| formula | case | theory | remark | result |
|---|---|---|---|---|
| bare TiN(100) | reaction SiH3(NSi2H6) → SiH3* + NSi2H6* at a full inhibitor layer of aniline (bound by aniline → C6H6N* + ½ H2; 4.5 per nm²), less one molecule per cell,, 1.78 nm² cell | r²SCAN+rVV10 | not checked against measurements; the top may be a constrained point on the way into the layer | ΔE<sub>TS</sub> (vs. separated reactants) -0.52 eV; transition-state destabilization by the inhibitor (positive if raised), inhibited minus uninhibited surface at their respective best sites 1.34 eV |
| a-Al<sub>2</sub>O<sub>3</sub> (7.2 OH/nm²) | reaction O-[C8H11O2Si]* + MoCl5 → O-MoCl4* + [C8H11O2Si]Cl at a full inhibitor layer of trimethoxy(phenyl)silane (bound by SiPh(OMe)3 + H* → SiC8H11O2* + CH4O; 1.8 per nm²), cell footprint 1.11 nm² | HSE06-D3(BJ)//r²SCAN+rVV10 | not checked against measurements; an unconfirmed saddle; one patch of a glass that a learned potential made; the slab has a lower form | ΔE<sub>TS</sub> (vs. separated reactants) -0.12 eV; energy barrier with respect to the adsorbed state 0.84 eV |
| a-HfO<sub>2</sub> (6.7 OH/nm²) | reaction Hf(NMe2)4 → HfC8H24N4(H)* (in which the surface's O-H bond parts, with what it took from the surface in brackets; Hf(NMe2)4 = tetrakis(dimethylamido)hafnium) at a full inhibitor layer of imidazole (bound by imidazole + OH* → C3H3N2* + H2O; 3.3 per nm²), cell footprint 1.19 nm² | rev-vdW-DF2//r²SCAN+rVV10 | not checked against measurements; from a constrained structure, not a true saddle; one patch of a glass that a learned potential made; the true top may be higher | ΔE<sub>TS</sub> (vs. separated reactants) -0.92 eV |
| hydroxyl-covered hexagonal La<sub>2</sub>O<sub>3</sub>(0001) (OH coverage 10.0 nm⁻²) | reaction [C6H6N]* + MoO2Cl2 → Cl* + [C6H6N]MoO2Cl at a full inhibitor layer of aniline (bound by aniline + OH* → C6H6N* + H2O; 3.3 per nm²), less one molecule per cell,, cell footprint 1.20 nm² | HSE06-D3(BJ)//r²SCAN+rVV10 | not checked against measurements; from a constrained structure, not a true saddle; the products lie above the transition state; the slab has a lower form; the surface has many forms, and lower ones may exist | ΔE<sub>TS</sub> (vs. separated reactants) -1.62 eV |
| bare W(110) slab | reaction Hf(NMe2)4 → Hf(NMe2)3* + NMe2* (Hf(NMe2)4 = tetrakis(dimethylamido)hafnium) at a full inhibitor layer of (tert-butyl)(dimethylamino)dimethylsilane (bound by SiMe2(tBu)(NMe2) → SiC8H20N* + ½ H2; 2.0 per nm²), cell footprint 1.48 nm² | rev-vdW-DF2//r²SCAN+rVV10 | not checked against measurements; a higher saddle may lie on the way; the inhibitors move aside, over an unknown barrier | ΔE<sub>TS</sub> (vs. separated reactants) 2.78 eV; energy barrier with respect to the adsorbed state 3.41 eV; transition-state destabilization by the inhibitor (positive if raised), inhibited minus uninhibited surface at their respective best sites 5.79 eV |
| amorphous Si3N4 with 4.3 NH2 and 4.3 NH per nm² | reaction N-H* + Hf(NMe2)4 → N-Hf(NMe2)3* + HNMe2 (Hf(NMe2)4 = tetrakis(dimethylamido)hafnium) at a full inhibitor layer of phenol (bound by phenol → C6H5O* + H*; 1.7 per nm²), less one molecule per cell,, 1.16 nm² cell | HSE06-D3(BJ)//r²SCAN+rVV10 | not checked against measurements; its edge-sharing tetrahedra may be unusually reactive; one patch of a glass that a learned potential made; the slab has a lower form | ΔE<sub>TS</sub> (vs. separated reactants) -0.81 eV; energy barrier with respect to the adsorbed state 0.42 eV; transition-state destabilization by the inhibitor (positive if raised), inhibited minus uninhibited surface at their respective best sites 0.12 eV; reaction energy with the products still adsorbed, referenced to the separated reactants -1.44 eV; ΔE<sub>rxn</sub> (separated reactants → separated products) -1.32 eV |
| bare Ta(110) | reaction [C6H5N]H* + HfCl4 → [C6H5N]HfCl3* + HCl at a full inhibitor layer of aniline (bound by aniline → C6H6N* + ½ H2; 2.4 per nm²), 1.23 nm² cell | rev-vdW-DF2//r²SCAN+rVV10 | not checked against measurements | ΔE<sub>TS</sub> (vs. separated reactants) 0.49 eV; energy barrier with respect to the adsorbed state 1.26 eV; ΔE<sub>rxn</sub> (separated reactants → separated products) -0.19 eV |
| clean distorted cubic-phase TaN(100) | reaction Hf(NMe2)4 → C8H23HfN4* + H* (by C-H scission, on the surface's metal atoms; Hf(NMe2)4 = tetrakis(dimethylamido)hafnium) at a full inhibitor layer of 3-hexyne (bound by hexyne → C6H9* + ½ H2; 3.2 per nm²), cell footprint 1.54 nm² | r²SCAN+rVV10 | not checked against measurements; the ideal slab's distortion is peculiar to this cell | ΔE<sub>TS</sub> (vs. separated reactants) 0.89 eV; transition-state destabilization by the inhibitor (positive if raised), inhibited minus uninhibited surface at their respective best sites 4.31 eV |
| bare Ru(0001) slab | reaction [C6H5N]H* + NiCp2 → [C6H5N]Ni(C5H5)* + CpH (NiCp2 = bis(cyclopentadienyl)nickel) at a full inhibitor layer of aniline (bound by aniline → C6H6N* + ½ H2; 1.9 per nm²), less one molecule per cell,, cell footprint 1.57 nm² | optB88-vdW//r²SCAN+rVV10 | not checked against measurements; a higher saddle may lie on the way; a spectator ligand has slipped on or left its metal; its electronic state is in doubt | ΔE<sub>TS</sub> (vs. separated reactants) -0.79 eV; energy barrier with respect to the adsorbed state 2.17 eV |
| methylated amorphous SiO2 (a model of SiOCH), with 2.8 Si-CH3 and 1.4 OH per nm², carrying the product of O-H* + Mo(NMe2)4 → O-Mo(NMe2)3* + HNMe2 | reaction Mo(NMe2)3* + H2 → MoH(NMe2)2* + HNMe2, 1.45 nm² cell | optB88-vdW//r²SCAN+rVV10 | not checked against measurements; one patch of a glass that a learned potential made; the reference surface isn't in its lowest form; the reference surface relaxed to a lower form; the slab may have a lower form | ΔE<sub>TS</sub> (vs. separated reactants) 1.02 eV |
| disordered RuO<sub>2</sub>/Ru(0001) with 3.8 OH nm⁻², a stand-in for ruthenium's native oxide | reaction O-H* + Ru(tmm)(CO)3 → O-Ru(CO)3(tmm·H)* (Ru(tmm)(CO)3 = tricarbonyl(trimethylenemethane)ruthenium) at a full inhibitor layer of butylphosphonic acid (bound by BuPO3H2 + OH* → PC4H10O3* + H2O; 3.8 per nm²), less one molecule per cell,, cell footprint 1.57 nm² | rev-vdW-DF2//r²SCAN+rVV10 | not checked against measurements; a surface atom is drawn up, over an unknown barrier; from a constrained structure, not a true saddle; its electronic state is in doubt; one patch of a glass that a learned potential made; the reference layer relaxed to a lower form | ΔE<sub>TS</sub> (vs. separated reactants) 3.04 eV; energy barrier with respect to the adsorbed state 3.55 eV; transition-state destabilization by the inhibitor (positive if raised), inhibited minus uninhibited surface at their respective best sites 2.94 eV |
| H–Si(110) (every top-layer Si singly H-terminated) | reaction Si-H* + Hf(NEtMe)4 → Si-Hf(NEtMe)3* + HNEtMe (Hf(NEtMe)4 = tetrakis(ethylmethylamido)hafnium), cell footprint 1.25 nm² | optB88-vdW//r²SCAN+rVV10 | r2SCAN+rVV10 missed its lab check on barriers; a higher saddle may lie on the way | ΔE<sub>TS</sub> (vs. separated reactants) -0.26 eV |